optB86b-vdW run on bilayer of boron phosphide on MoSSe (S-Mo-Se from the bottom) midway between AbA Bc and AbA Ca stacking, sites lettered from the bottom, anions in capitals, strained to a common lattice (remark: not checked against measurements) finished: electrostatic potential difference (vacuum above minus vacuum below) = 894.0 mV